Simulation summary

We ran DFT-r2SCAN on Zn2Ga2S5 [P1] and found that its density is 3.81 g/cm^3.
We ran DFT-r2SCAN on AlB3NSnTi4 [P-6m2] and found that its heat of formation is -1.00 eV per atom.
When ZrPt [Cmcm] (slab: large) is calculated with DFT-r2SCAN, the E_ads(F) from r2SCAN is -2.12 eV.
We ran DFT-r2SCAN on Ba2FGaHfO5 [I4mm] and found that its shear modulus of elasticity is 80 GPa and its modulus of elasticity is 202 GPa.